Task: estimate the sX-LDA result for zirconium tetrafluoride (space group P21/c).
Answer: calculated bandgap 8.12 eV

Task: estimate the HISS result for Sc2CrH6 (space group Fm-3m).
Answer: calculated bandgap 1.80 eV

Task: estimate the HSE12s result for the (100) surface of RbKSc2As2O (space group I4mm) (4.3 Å film).
Answer: calculated bandgap 1.13 eV

Q: What does PBEsol give for the (10-11) surface of MgCu6Zn6 (space group P6/mmm) (11.4 Å film)?
A: The calculated bandgap is 0.00 eV.

Task: estimate the HSE06 result for the (1 1 0) surface plane of Ga2PBi (space group I-42d) (8.3 Å film).
Answer: calculated bandgap 1.34 eV

Task: estimate the HISS result for the (11-20) surface of LiSbO3 (space group R-3c) (10.4 Å film).
Answer: calculated bandgap 3.72 eV

Task: estimate the MS-B86bl result for VZn3Pt5 (space group Imm2).
Answer: calculated bandgap 0.00 eV

Q: What does HISS give for CdSiPAs (space group Cc)?
A: The calculated bandgap is 2.08 eV.

Q: What does HSE06 give for the (0 1 0) surface plane of Al2B3As3Sb2 (space group Imm2) (3.7 Å film)?
A: The calculated bandgap is 0.00 eV.

Task: estimate the LAK result for HfZrO (space group P2/m).
Answer: calculated bandgap 0.00 eV

Task: estimate the M08-HX result for HfTiGe2O8 (space group Imm2).
Answer: calculated bandgap 7.13 eV

Q: What does HSE06 give for Ag4Cu (space group R-3m)?
A: The calculated bandgap is 0.00 eV.

Task: estimate the HSE06 result for the (110) surface of Ca2RuRhO6 (space group C2/m) (11.9 Å film).
Answer: calculated bandgap 0.00 eV

Task: estimate the LC-ωPBE result for Cs2CuAuCl6 (space group I4/mmm).
Answer: calculated bandgap 6.09 eV

Q: What does r2SCAN give for the (0 0 1) surface plane of Sc3Se (space group Cmcm) (4.2 Å film)?
A: The calculated bandgap is 0.00 eV.

Task: estimate the HSE06 result for the (0 1 0) surface plane of La2C2O (space group C2/c) (4.3 Å film).
Answer: calculated bandgap 0.00 eV